DFT results

Q: What does r2SCAN meta-GGA give for a neutral silicon vacancy (Vac_{Si}) (site 1 of 2) in VSiC2 [No. 156] (32-atom simulation cell) (remark: doubtful: the average over energy may be far from the value at the Fermi level itself, and can even change the other way)?
A: The density of states within about 0.4 eV of the Fermi level is 0.440 states/eV per atom.

Q: What does DFT (PBEsol) give for a neutral silicon vacancy (VSi) in CuZrSiAs [No. 129] (32-atom simulation cell)?
A: The density of states within about 0.4 eV of the Fermi level is 0.221 states/eV per atom.

Q: What does r2SCAN meta-GGA give for PbTaS2 [No. 194] (remark: doubtful)?
A: The density of states within about 0.4 eV of the Fermi level is 0.336 states/eV per atom.

Task: estimate the DFT (PBE) result for cubic palladium diselenide.
Answer: density of states within about 0.4 eV of the Fermi level 0.577 states/eV per atom